Calculated properties

In experiments on ZnAl2Se4 (defect chalcopyrite, I-4), the bulk modulus is 43.7 GPa (second-order Birch-Murnaghan fit, high-pressure X-ray diffraction). With r2SCAN, we obtain for ZnAl2Se4 [P-42c] a K0 of 20 GPa.

With r2SCAN, we obtain for RhRu2O6 [C2/m] a volume of 10.3 Å³ per atom.

With the learned potential PET-MAD, at its own relaxed structure and not DFT's, we obtain for Ti18Ru9Si8 [P-31m] an equilibrium volume predicted by a machine-learned interatomic potential of 14.90 Å³ per atom, an E_f (MLIP energies, MLIP-relaxed geometries) of -0.811 eV per atom and a machine-learned force field energy above the hull of competing phases at MLFF-optimised geometries of 44 meV atom⁻¹.

Calculations on monoclinic ReN2 [C2/m, monoclinic] with r2SCAN yield an E_f of 0.06 eV per atom.

Calculations on trigonal Sb4As2Te3 [P-3m1, trigonal] with r2SCAN+D4 yield an E_f of -0.04 eV per atom.

Calculations on a (111) slab of orthorhombic Ge3N4 [Fddd, orthorhombic] with r2SCAN yield a surface energy of 1.36 J/m².

With r2SCAN, we obtain for monoclinic Nb2Cr4C3 [C2/m, monoclinic] a mass density of 6.44 g cm⁻³, a decomposition energy ΔEd (compound minus competing phases) of 152 meV atom⁻¹, an E_coh of 5.65 eV per atom and an electronic density of states at the Fermi level N(EF) of 0.39 per eV per atom.

Calculations on monoclinic MnPt2AsF3 [P21/m, monoclinic] with a learned potential, on a structure that the potential relaxed and DFT didn't yield a volume of the MLFF-optimized structure without DFT optimization of 17.17 Å³ per atom, a formation energy from a machine-learning potential on its own relaxed structure without DFT relaxation of -1.370 eV per atom and a ML-potential decomposition energy (negative if stable, structure relaxed by the potential and not by DFT) of 425 meV atom⁻¹.

Calculations on triclinic CoNbF6 [P-1, triclinic] with r2SCAN+U yield a calculated minimum vertical gap between the valence and conduction bands of 2.63 eV.

Calculations on LiV4TlC42S8 [P1] with r2SCAN yield a mass density of 2.74 g cm⁻³, a decomposition energy ΔEd (compound minus competing phases) of 25 meV atom⁻¹, an E_coh of 6.79 eV per atom and an electronic density of states at the Fermi level N(EF) of 0.07 per eV per atom.

Calculations on orthorhombic CuPtO2 [Pmna, orthorhombic] with r2SCAN+U yield a largest atom-resolved magnetic moment of 0.64 μB, a magnetisation μ0M of 0.00 T and a lowest energy among non-FM spin configurations, referenced to FM of -20.8 meV per magnetic atom.

With HSE06+D3, we obtain for Bi2IrSe5 [C2/m] an E_f of -0.37 eV per atom.